DFT results

MgAl3O (Pm-3m)
functional: PBEsol
V/N: 15.9 Å^3/atom

RbCu3S2 (C2/m)
functional: r2SCAN0
calculated band gap: 2.50 eV

InN (indium(III) nitride) (F-43m), -1.2% axial strain in the [111] direction
functional: GFN1-xTB (tight binding)
energy difference ΔE with respect to the unstrained lattice: 0.721 meV/atom
tension-positive uniaxial stress: -1.094 GPa

ordered In0.6Al0.4P0.4Sb0.6 (R3m)
functional: HSE06
heat of formation: -0.24 eV/atom

CuCNSe (R3m)
functional: r2SCAN
hole effective mass (harmonic mean over directions): 0.532 m0
Voigt–Reuss–Hill shear modulus: 13.87 GPa
modulus of elasticity (Hill average): 37.73 GPa
elastic stiffness coefficient c11: 49.87 GPa
elastic stiffness coefficient c12: 29.29 GPa

ordered Rb0.5Na0.5MgP (P4mm)
functional: PET-OMat-S (machine-learned potential)
Voigt–Reuss–Hill shear modulus: 12.51 GPa
modulus of elasticity (Hill average): 30.72 GPa
elastic stiffness coefficient c11: 69.97 GPa
elastic stiffness coefficient c12: 4.44 GPa
elastic stiffness coefficient c13: 13.29 GPa
elastic stiffness coefficient c33: 13.59 GPa

AlAs (aluminium arsenide) (P42/mnm)
functional: r2SCAN
density: 3.533 g cm⁻³
average nearest-neighbour interatomic distance: 2.441 angstrom
a: 6.892 angstrom
lattice constant c: 4.033 angstrom
average nearest-neighbor distance at the 4-coordinate As site: 2.458 angstrom
measured: AlAs (zincblende, F-43m): density 3.76 g/cm³

In2Ga2BAs5 (I-4m2), +1.5% axial strain in the [110] direction
functional: r2SCAN
remark: doubtful: the gap is so narrow that the bands may be crossed or inverted
calculated band gap: 0.10 eV

tetragonal lanthanum fluoroselenide
functional: PBEsol
hole effective mass (harmonic mean over directions): 0.455 m0
Voigt–Reuss–Hill shear modulus: 42.51 GPa
modulus of elasticity (Hill average): 110.4 GPa
elastic stiffness coefficient c11: 145.9 GPa
elastic stiffness coefficient c12: 65.39 GPa

CrSnO2 (P63/mmc), +1.5% (11-20) biaxial strain
functional: HISS
V/N: 13.3 Å^3/atom

Ba2Bi2O2Se3 (C2/m)
functional: DD-r2SCANH
calculated Eg (direct): 2.213 eV

KSbS2 (P-3m1)
functional: LDA
hole effective mass (harmonic mean over directions): 0.851 m0
Voigt–Reuss–Hill shear modulus: 24.94 GPa
modulus of elasticity (Hill average): 63.62 GPa
elastic stiffness coefficient c11: 79.93 GPa
elastic stiffness coefficient c12: 34.18 GPa

Cd6HgTe7 (R3m)
functional: r2SCAN
effective mass of electrons: 0.07 m0

Au2AgAl (R-3m)
functional: MACE-MPA-0 (machine-learned potential)
Voigt–Reuss–Hill shear modulus: 18.43 GPa
modulus of elasticity (Hill average): 51.53 GPa
elastic stiffness coefficient c11: 90.57 GPa
elastic stiffness coefficient c12: 65.84 GPa
elastic stiffness coefficient c13: 85.78 GPa
elastic stiffness coefficient c33: 167.2 GPa

RuIr3 (Pm-3m)
functional: BLYP
V/N: 15.0 Å^3/atom

SnGe9 (Imm2)
functional: WC
near-Fermi-level density of states (DOS, window half-width ≈ 0.4 eV): 0.057 states/eV per atom

BaSrH3I (C2/m)
functional: r2SCAN
calculated band gap: 2.61 eV

CaZrTeO6 (P312)
functional: PBEsol
elastic stiffness coefficient c33: 100.2 GPa
elastic stiffness coefficient c44: 39.36 GPa
VRH Poisson's ratio: 0.296
longitudinal sound velocity vl (polycrystalline): 5.790 km/s
polycrystalline shear wave velocity: 3.116 km/s
Debye temperature ΘD from the average sound velocity: 433.5 K

MgGeSe3 (R-3)
functional: r2SCAN
calculated Eg (direct): 0.424 eV

FrKCl2 (R-3m)
functional: PET-MAD-S 1.6 (machine-learned potential)
Voigt–Reuss–Hill shear modulus: 7.15 GPa
modulus of elasticity (Hill average): 18.47 GPa
elastic stiffness coefficient c11: 23.35 GPa
elastic stiffness coefficient c12: 8.34 GPa
elastic stiffness coefficient c13: 11.44 GPa
elastic stiffness coefficient c33: 24.94 GPa

Li8Al (I4/mmm), keeping the Ag8Al lattice
functional: PBEsol
remark: without LO-TO splitting
highest optical phonon frequency at Γ: 383 1/cm

B11 TiCu
functional: r2SCAN
remark: without LO-TO splitting
highest optical phonon frequency at Γ: 313 1/cm

TaMo4VC3 (P3m1)
functional: PBEsol
elastic stiffness coefficient c33: 481.9 GPa
elastic stiffness coefficient c44: 132.7 GPa
VRH Poisson's ratio: 0.262
longitudinal sound velocity vl (polycrystalline): 6.989 km/s
polycrystalline shear wave velocity: 3.969 km/s
Debye temperature ΘD from the average sound velocity: 570.5 K

full-Heusler TaFe2Al (Fm-3m)
functional: PBEsol
softest optical mode frequency at q = 0 (negative if unstable): 215.5 1/cm
directionally averaged lattice thermal conductivity κL at 300 K: 30.43 W/m·K
mean κ_lat of the monoisotopic crystal at T = 300 K: 30.75 W/m·K